We ran DFT-HSE06 on a Nb substitutional in diamond cubic Si (spin magnetic moments of 0 and 1 μB in charge states +1 and 0, respectively) (remark: such energies were too low in their lab check) and found that its vertical emission energy if radiative (electron capture at charge +1) is 0.44 eV, its vertical photoionization energy (electron release from charge 0) is 1.10 eV and its vertical photoionization energy (hole release from charge +1) is 0.70 eV. When a C atom (in C4H11OSi; bonded to 3 H and C) of reacted SiMe3(OEt) (split into C4H11OSi (on Ru) and CH3 (on Ru)) on pristine ruthenium (0001) substrate (adsorbed at a surface density of 0.99 × 10¹⁴ per cm²) is calculated with r2SCAN ΔSCF on r2SCAN+rVV10 geometries (remark: not checked against measurements; other products may be lower; the hole is probably overscreened in this small cell; a charge-transfer final state, so the main line may lie higher), the core-level C 1s binding-energy shift (relative to C bonded to 3 H and C in gaseous SiMe3(OEt), after adding the adsorbate-free surface's work function) is -0.59 eV and the final-state (screening) part of the C 1s shift (relative to C bonded to 3 H and C in gaseous SiMe3(OEt), after adding the adsorbate-free surface's work function) is -1.73 eV. When the band of the Si-O stretch of OH bonded to Si (mixed with the bend of OH bonded to Si; motion of the slab's own bonds; 5 modes per cell) at the reacting site before the step O-H* + HfBr4 → O-HfBr3* + HBr on α-cristobalite SiO2(101) slab bearing 4.9 single silanols (≡Si-OH) per square nanometer of surface (1.6 nm² surface cell) is calculated with DFT-PBEsol, the mean length of the stretching bonds is 1.641 Å. When the reaction BO* → B* + O* on Al-terminated θ-CuAl2(001) is calculated with harmonic transition-state theory on r2SCAN+rVV10//rev-vdW-DF2 (remark: the same calculation in rev-vdW-DF2 missed its lab check on barriers), the log10 of the forward rate constant in s⁻¹ (200 °C) is 6.9, the log10 of the forward rate constant in s⁻¹ (300 °C) is 7.9, the log10 of the forward rate constant in s⁻¹ (400 °C) is 8.6 and the log10 of the backward rate constant in s⁻¹ (300 °C, per site at unit coverages) is 1.6. We ran r2SCAN with a full core hole on an O atom (neighbours Ga at 1.80 Å (which has 4 O), Zn at 1.99 Å (4 O), In at 2.17 Å (5 O)) in InGaZnO4 (amorphous, low density, 5.53 g/cm³) (quenched, defect-free, sample ID 4, 1 eV broadening applied, energy calibrant: measured ZnO peak) (remark: not checked against measurements; a learned potential made the glass) and found that its peak cross-section of the O K-edge absorption (1st of 3 peaks) is 0.82 Mb, its peak cross-section of the O K-edge absorption (2nd of 3 peaks) is 0.71 Mb and its peak cross-section of the O K-edge absorption (3rd of 3 peaks) is 0.79 Mb. When the reaction N-H* + SiH2(NEt2)2 → N-SiH2(NEt2)* + HNEt2 (first ligand exchange) on beta-Si3N4 (0001) surface, 6.0 NH2/nm² + 6.0 NH/nm² (1.50 nm² supercell) is calculated with rev-vdW-DF2//r2SCAN+rVV10 (remark: r2SCAN+rVV10 missed its lab check on barriers), the activation barrier (from the adsorbed state) is 1.15 eV, the transition-state energy (relative to the separated reactants) is 0.58 eV, the reverse barrier (from the adsorbed products) is 1.28 eV and the overall barrier (largest rise from any state to a later one, desorption included) is 1.15 eV. When a substitutional W impurity at the Ga site in monoclinic Ga2O3 (charge +2, spin 1/2, on the Ga site with 6 O at a mean 2.00 Å, about Cs symmetry, nucleus: O with 2 Ga at 1.89 to 2.04 Å and 1 W at 1.93 Å, 1.93 Å from the atom with the most spin, mean of 2 alike) is calculated with DFT-HSE06 (remark: the sign means little, as η is near 1), the quadrupole coupling eQVzz/h of ¹⁷O is 2.42 MHz and the field-gradient asymmetry η is 0.90. We ran HSE06 at r2SCAN's lattice on the complex formed by a substitutional In impurity at the Hf site and a substitutional C impurity at the O site in m-HfO2 (charge state 0, 3-fold coordinated O site, C1 symmetry) and found that its bond length C-O (at the defect) is 1.444 Å. When Al on the Ti sublattice at the (113) twin in C54 TiSi2 (1.4 nm⁻² solute, setting a < b < c) is calculated with RPBE (remark: not checked against measurements), the segregation energy from the same sort of site in bulk TiSi2 (negative if bound) (most stable site) is -1.26 eV. We ran DFT-r2SCAN on a Zn atom (bonded to 4 O; 3.46 Å from the defect) at interstitial H (charge -1; as a hydroxyl; nearest metals Zn at 2.4 Å, Ga at 2.4 Å, Zn at 2.6 Å, Ga at 2.9 Å and Zn at 3.2 Å) in amorphous In-Ga-Zn oxide (In:Ga:Zn = 1:3:6) (remark: not checked against measurements; a learned potential made the glass; it may ionize in a larger cell; metals trap two of the electrons, and in HSE06 such forms are almost never as stable as charge +1; without the cell's charged background, about 0.2 eV higher per unit of positive charge; with the core hole its sign may differ) and found that its initial-state Zn 1s binding-energy shift (relative to its element's mean in the defect-free film) is -0.21 eV and its initial-state Zn 1s binding-energy shift (relative to the same atom without the defect) is -0.07 eV. When a substitutional Ba impurity at the C site in 4H-SiC (Wyckoff 2b site, 4-fold coordinated by Si, mean neighbour distance 1.88 Å) is calculated with DD-RSH-CAM, the distance from the Ba atom to its nearest neighbour, Si (charge +5) is 2.70 Å, the displacement of the Ba atom from the lattice site (charge +5) is 0.03 Å, the distance from the Ba atom to its nearest neighbour, Si (charge +4) is 2.69 Å, the displacement of the Ba atom from the lattice site (charge +4) is 0.12 Å, the distance from the Ba atom to its nearest neighbour, Si (charge +3) is 2.72 Å and the displacement of the Ba atom from the lattice site (charge +3) is 0.05 Å. We ran rev-vdW-DF2 on the MoOCl4 adsorbate on Mo(110) (remark: this method missed its lab check on binding energies; some starts fell apart, so it may be short-lived) and found that its harmonic free energy of adsorption at 10 Pa (200 °C) is -4.72 eV, its harmonic free energy of adsorption at 10 Pa (300 °C) is -4.45 eV and its harmonic free energy of adsorption at 10 Pa (400 °C) is -4.18 eV.